molybdenum disilicide (MoSi₂) (space group I4/mmm), (001) cleavage through a layer of substitutional W on Mo sites, C11b-type structure, W coverage 2.44 nm⁻² (1 per 4 in-plane primitive cells), neutral supercell, cut across a 1.33 Å interplanar gap, both faces Si-terminated by r²SCAN (remark: not checked against measurements) => relaxed ΔW_sep per W atom (bulk-to-surface E_seg, negative if embrittling) 0.15 eV, relative change in relaxed W_sep vs. the pure crystal 1.2 %, relaxed work of separation W_sep (both surfaces combined) 4.99 J m⁻²